A surface W atom (bonded to 10 W, and to Cl and Mo of the adsorbate; level with the adsorbate-free surface's top heavy atom; one of 2 alike) beside intact adsorbed MoCl5 on adsorbate-free W(110) (coverage 0.88 × 10¹⁴ cm⁻²) was studied in r²SCAN+rVV10 (remark: may be in another magnetic state; at best metastable, as a reacted form is lower), where its shortest bond length W-W equals 2.66 Å, its longest bond length W-W equals 3.22 Å, its bond length W-Cl (to the adsorbate) equals 2.52 Å and its bond length W-Mo (to the adsorbate) equals 2.63 Å.